{"formula": "BaSrCdPBi(010) slab", "sg": "Cmc21, orthorhombic", "case": "17.0 Å film", "xc": "LDA", "remark": "doubtful: it includes the strain energy of another functional's geometry", "γ_surf [J/m2]": 0.90}
{"formula": "Ga3In2Sb5", "sg": "F222, orthorhombic", "case": "point defect Hg_Ga (site 2 of 2), 1 in 9", "xc": "HSE06", "substitution energy [eV]": 1.02}
{"formula": "Ti2WRu", "sg": "P4/mmm", "case": "(110) surface, 10.9 Å film", "xc": "MS0", "remark": "doubtful: it includes the strain energy of another functional's geometry", "γ_surf [J/m2]": 2.90}
{"formula": "Rh4Ir(10-11) slab", "sg": "R-3m, rhombohedral", "case": "6.9 Å film", "xc": "N12", "N(E) within ~0.2 eV of EF [states/eV per atom]": 1.719}